formula	symmetry	case	theory	remark	result
parascandolaite (potassium trifluoromagnesate)	-	+3.38% shear strain between [001] and [110]	LDA	-	calculated E_gap 7.41 eV
tetragonal molybdenum(IV) oxide	-	-	PBEsol	-	calculated E_gap 0.00 eV
CuAuRb2Se2	C2/m	+2% uniaxial strain along [001], other dimensions held	PBEsol	-	frequency of the lowest Γ-point optical mode (negative values denote imaginary frequencies) 23.76 1/cm; one-third of the trace of the high-frequency dielectric tensor 4.945; long-wavelength refractive index n_∞ averaged over polarisation directions 2.224
Al2Si2SO5	Cm	-	HISS	-	v_t (polycrystal) 5.282 km s⁻¹; θ_D from the mean sound velocity 771.8 K
CsClF6	R-3m	+2% uniaxial strain along [11-20]	HISS	-	calculated direct band gap 5.298 eV; ΔE vs. the undeformed cell 0.208 meV per atom; σ (uniaxial, tension positive) 0.169 GPa
ordered AlAs0.4Sb0.6	Imm2	-	PBEsol	doubtful	one-third of the trace of the high-frequency dielectric tensor 11.31; long-wavelength refractive index n_∞ averaged over polarisation directions 3.363
Ga2SbTe4	I4/m	-	PET-OMAD-S (machine-learned potential)	-	elastic constant C44 15.71 GPa; Hill-averaged Poisson ratio 0.180; polycrystalline P-wave velocity 2.656 km s⁻¹; v_t (polycrystal) 1.660 km s⁻¹; θ_D from the mean sound velocity 175.5 K
Ag3Pt	Pm-3m	+2% biaxial strain in the (111) plane	r²SCAN+SOC	-	mean atomic volume 16.9 Å³ per atom
NaBaSeF	P4/nmm	on the lattice of NaBaTeF	PBEsol	-	frequency of the lowest Γ-point optical mode (negative values denote imaginary frequencies) 27.67 1/cm; one-third of the trace of the high-frequency dielectric tensor 4.136; long-wavelength refractive index n_∞ averaged over polarisation directions 2.034; birefringence Δn (n_e − n_o) -0.109
ordered Sn0.375Si0.625	Cm	-	GFN1-xTB (tight binding)	-	mean atomic volume 25.5 Å³ per atom
AuPdTi2	Fm-3m	on the lattice of Sc2PdAu	WC	-	near-Fermi-level density of states (DOS, window half-width ≈ 0.2 eV) 1.641 states/eV per atom; average Fermi velocity 2.357 10⁵ m/s; electron spin polarization in an energy window around E_F 35.03 %; largest atomic spin magnetic moment 0.520 Bohr magnetons
NbErSi	P4/nmm	-	PET-OMat-S (machine-learned potential)	-	elastic constant C11 110.5 GPa; elastic constant C12 114.6 GPa; elastic constant C13 68.39 GPa; elastic constant C33 164.7 GPa; elastic constant C44 56.26 GPa